Simulation summary

PBE force theorem gives cubic perovskite TlMnCl₃ (transition: Néel) a Curie-Weiss temperature by the force theorem of -678 K, a magnon bandwidth by the force theorem of 74 meV and a magnon speed by the force theorem of 32.2 km/s. Experimentally, TlMnCl3 (Pm-3m) has a Curie-Weiss temperature of -231 K (powder, fit above 160 K).
DFT (PBE) predicts that Li11Mn2O7 (P1) has a computed least direct gap of 0.82 eV.
DFT (PBE) predicts that TaRe₂B₆ (Cmcm) has a formation energy of -0.41 eV/atom.
r2SCAN+rVV10 gives LiSrAs (Pnma) a magnetic moment of 0.00 μB/atom.
r2SCAN meta-GGA predicts that Li₂CoF₆ (P4₂/mnm) has a density of 3.49 g/cm³, an energy above competing phases of -73 meV/atom and a cohesive energy of 3.98 eV/atom.
r2SCAN meta-GGA predicts that Li₂Lu₂FeO₅ (P2₁/m) has a formation energy of -2.75 eV/atom.
HSE06 hybrid DFT predicts that MnBr₃ (P-31m) has a computed band gap of 0.00 eV.
HSE06 hybrid DFT predicts that epsilon-FeO(OH) has a magnetic moment of 0.00 μB/atom.